DFT results

At the DFT-r2SCAN level, an O atom (bonded to 1 In and 3 Zn; 3.19 Å from the defect) at an O vacancy holding one H (charge +1; as H on metal; the missing O was bonded to 1 In and 3 Zn; nearest metals Zn at 1.9 Å, Zn at 2.0 Å, In at 2.3 Å, Zn at 2.6 Å and Zn at 3.4 Å) in non-crystalline In-Zn oxide of metal composition In:Zn = 1:2 (remark: such values missed their lab check; a learned potential made the glass) shows a C_Q(¹⁷O) of 4.02 MHz and an asymmetry η_Q of the quadrupole coupling tensor of 0.25.
According to LAK on r2SCAN geometries, an O atom (bonded to 4 In; to 3 In without the defect; 3.97 Å from the defect) at interstitial H (charge +1; as a hydroxyl; nearest metals Zn at 2.3 Å, In at 2.6 Å, In at 2.6 Å, In at 2.6 Å and In at 3.0 Å) in amorphous In-Ga-Zn-O (In:Ga:Zn = 3:1:1) (remark: such values missed their lab check; a learned potential made the glass; the structure isn't a minimum in HSE06; includes a lasting rearrangement of the glass) has a C_Q(¹⁷O) of 2.47 MHz.
According to LAK on r2SCAN geometries, an O atom (bonded to 3 In and 1 Ga; 3.02 Å from the defect) at interstitial H (charge -1; as a hydroxyl; nearest metals In at 2.4 Å, In at 2.5 Å, In at 2.5 Å, In at 2.9 Å and Ga at 3.2 Å) in non-crystalline In-Ga oxide of metal composition In:Ga = 2:1 (remark: such values missed their lab check; a learned potential made the glass; it may ionize in a larger cell; metals trap two of the electrons, and in HSE06 such forms are almost never as stable as charge +1; includes a lasting rearrangement of the glass) has a C_Q(¹⁷O) of -2.38 MHz.
At the LAK on r2SCAN geometries level, an O atom (bonded to 1 In, 1 Ga and 2 Zn; 2.58 Å from the defect) at an O vacancy holding one H (charge -1; as H on metal; the missing O was bonded to 1 In, 1 Ga and 1 Zn; nearest metals Ga at 1.8 Å, Zn at 1.9 Å, Zn at 2.5 Å, In at 2.7 Å and Ga at 3.6 Å) in amorphous In-Ga-Zn-O (In:Ga:Zn = 2:1:2) (remark: such values missed their lab check; a learned potential made the glass; it may ionize in a larger cell; metals trap two of the electrons, and in HSE06 such forms are almost never as stable as charge +1) shows a C_Q(¹⁷O) of -3.43 MHz.
At the DFT-r2SCAN level, an O atom (bonded to 3 Ga at 1.82 to 2.11 Å) in amorphous Ga-Zn oxide (Ga:Zn = 5:1) (defect-free, quenched sample 5) (remark: such values missed their lab check; a learned potential made the glass) shows a C_Q(¹⁷O) of 3.45 MHz and an asymmetry η_Q of the quadrupole coupling tensor of 0.49.
At the LAK on r2SCAN geometries level, an O atom (bonded to 3 Zn; to 4 Zn without the defect; 2.51 Å from the defect) at interstitial H (charge +1; as a hydroxyl; nearest metals Zn at 2.4 Å, Zn at 2.4 Å, Zn at 2.6 Å, Zn at 2.6 Å and In at 2.7 Å) in non-crystalline In-Zn oxide of metal composition In:Zn = 1:5 (remark: such values missed their lab check; a learned potential made the glass) shows a C_Q(¹⁷O) of 3.19 MHz.
At the HSE06 on r2SCAN geometries level, an O atom (bonded to 3 Ga; 3.26 Å from the defect) at an O vacancy (charge +2; the missing O was bonded to 2 Ga and 1 Zn; nearest metals Ga at 1.9 Å, Ga at 2.1 Å, Zn at 2.5 Å, Ga at 3.4 Å and Ga at 3.5 Å) in amorphous Ga-Zn oxide (Ga:Zn = 2:1) (remark: such values missed their lab check; a learned potential made the glass) shows a C_Q(¹⁷O) of 5.23 MHz.
At the HSE06 on r2SCAN geometries level, an O atom (bonded to 3 In and 1 Zn; 2.61 Å from the defect) at an O vacancy holding two H (charge 0; as two H on metals; the missing O was bonded to 4 In; nearest metals In at 2.2 Å, In at 2.3 Å, In at 2.4 Å, In at 2.8 Å and Zn at 3.0 Å) in amorphous In-Ga-Zn-O (In:Ga:Zn = 2:1:3) (remark: such values missed their lab check; a learned potential made the glass; the sign means little, as η is near 1) shows a C_Q(¹⁷O) of -2.23 MHz.